DFT results

formula & case & method & remark & activation energy for reaction out of the adsorbed state from the Arrhenius equation at 250 °C [eV] & log₁₀ of the Arrhenius prefactor for the surface reaction starting from the adsorbed state, in s⁻¹, at 250 °C & log10 of the rate constant from the adsorbed state in s⁻¹ at 250 °C & base-10 logarithm of the reverse rate coefficient in s⁻¹ at 250 °C & log10 of the reaction probability at 250 °C \\
\hline
amorphous HfO2 with 6.7 OH per nm² & reaction O-H* + Hf(NMe2)4 → O-Hf(NMe2)3* + HNMe2 (Hf(NMe2)4 = tetrakis(dimethylamido)hafnium) at a full inhibitor layer of CF3C2H4SH (bound by CF3C2H4SH + OH* → C3H4SF3* + H2O; 3.3 per nm²), 1.19 nm² cell, gas at 10 Pa & transition-state theory on r2SCAN+rVV10 & not checked against measurements; an unconfirmed saddle; one patch of a glass that a learned potential made; with estimated vibrations & 0.56 & 7.2 & 1.7 & 10.7 & -10.7 \\